formula; space group; case; method; remark; result; experimental value
Nb2AlCo5; C222; -; r²SCAN; -; magnetic moment per atom 0.46 μB/atom; -
(11-20)-oriented Rb4BeP2 surface; R-3m; 5.7 Å film; GGA-PBEsol; -; ionization potential (IP) 1.73 eV; -
KNaCu2Te2; P-3m1; Sb substituting for Te, 1 in 8; LDA; doubtful; calculated largest gap near E_F 0.346 eV; -
Au5Cu3; Cmmm; -; r²SCAN; doubtful: the k-mesh, or the interpolation on it, may be too coarse; "a-axis lattice constant 7.670 Å; lattice parameter b 8.073 Å; unit cell dimension c 3.976 Å"; -
Ba2CuWO6; I4/mmm; N substituting for O (5-fold site), 1 in 24; r2SCAN+rVV10; -; substitutional energy 4.94 eV; -
ordered Zr2CSi0.5Sn0.5; P-6m2; neutral Si antisite on the C site (Si_C), 32-atom cell, from the pure elements; SevenNet-0 (machine-learned potential); -; defect formation enthalpy ΔH_f 2.01 eV; -
PbCd3SSe3; Pmm2; neutral Se monovacancy (V_Se) (next to 3 Cd and 1 Pb), 32-atom cell; r²SCAN; -; "average outward relaxation of the first-neighbor shell around the defect -0.547 Å; largest atomic shift in the host crystal 0.723 Å"; -
KNaPdSe2; Cmc21; Al substitutional on Pd (Al_Pd), 1 in 6; PBEsol+DMFT; -; "maximum long-time d-shell magnetic moment in the paramagnetic phase 0.176 Bohr magnetons; largest instantaneous d-electron local moment 0.778 Bohr magnetons"; -
TiPdNiAl; F-43m; neutral Ti antisite on the Ni site (Ti_Ni), 32-atom cell, from the pure elements; LDA; doubtful: it includes the strain energy of another functional's geometry; defect formation enthalpy ΔH_f 0.69 eV; -
ordered Ta0.5Nb0.5MoCo5Al; Imm2; -; SevenNet-l3i5 (machine-learned potential); -; atomic volume 12.3 A^3/atom; -
MgSe2; Pnnm; neutral Mg monovacancy (V_Mg), 24-atom cell; HSE06; doubtful: the moment doesn't fit the electron count, so bands are partly filled on this k-mesh; "calculated largest gap near E_F 1.491 eV; calculated energy gap between occupied and unoccupied states 0.000 eV; total spin magnetic moment of the cell 1.25 Bohr magnetons; maximum site-projected spin moment 0.110 Bohr magnetons"; -
Sc5Sn3; P63/mcm; -; GGA-PBEsol; -; DOS near E_F (about ±0.4 eV) 0.771 states/eV per atom; -
NbPt4Pd2; -; slab cut parallel to the (110) plane, about 11 Å thick (on the ordered crystal's own axes), with Au for the outermost Pd; HSE06; -; DOS near E_F (about ±0.2 eV) 0.451 states/eV per atom; -
(110)-oriented Zr4Ru surface; I4/m; 11.0 Å film; v2-sregTM; -; work function 3.68 eV; -
chalcopyrite copper aluminum disulfide; -; O substitutional on S (O_S), 1 in 16; HSE06; -; "calculated largest gap near E_F 3.033 eV; calculated energy gap between occupied and unoccupied states 3.033 eV"; undoped CuAlS2 (chalcopyrite, I-42d): band gap = 3.46 eV
CoBiAsO5; P-1; Sb substitutional on Bi (Sb_Bi), 1 in 4; r²SCAN; -; "a-axis lattice constant 5.237 Å; lattice parameter b 6.833 Å; unit cell dimension c 6.815 Å; ⟨d⟩ from the doped site to its 5 NNs 2.188 Å; volumetric strain based on volume per atom -0.755 %"; -
TiHfTaSe6; Cm; freestanding sheet, 2 layers; r2SCAN+D3(BJ)+SOC; -; DOS near E_F (about ±0.2 eV) 0.402 states/eV per atom; -
Y3PtAl3Ge2; P-62m; neutral Al antisite on the Ge site (Al_Ge), 27-atom cell, from the pure elements; r2SCAN+rVV10; -; defect formation enthalpy ΔH_f 0.77 eV; -
Pd5SnGe; P4/mmm; neutral Pd monovacancy (V_Pd) (12-fold site), 28-atom cell, from the pure elements; HSE06; doubtful: it includes the strain energy of another functional's geometry; defect formation enthalpy ΔH_f 1.56 eV; -
ScInAl4N6; Cm; -; GGA-PBEsol; -; atomic volume 11.9 A^3/atom; -
scandium thiophosphate; -; Pb substitutional on Sc (Pb_Sc) in a sheet, 1 in 6; r²SCAN; -; "total spin magnetic moment of the cell 1 Bohr magnetons; maximum site-projected spin moment 0.128 Bohr magnetons"; -
(10-10)-oriented dimolybdenum carbide surface; P-31m; 4.5 Å film; r²SCAN; -; E_surf 3.17 J/m2; -
Ga6N2PAs3; P1; S substitutional on N (S_N) (site 2 of 2), 1 in 4; r²SCAN; -; "a-axis lattice constant 3.826 Å; lattice parameter b 6.511 Å; unit cell dimension c 9.887 Å; ⟨d⟩ from the doped site to its 4 NNs 2.436 Å; volumetric strain based on volume per atom 5.572 %"; -
PbMn2Br6; C2/m; freestanding sheet, 2 layers; r2SCAN+D3(BJ); -; ionization potential (IP) 6.63 eV; -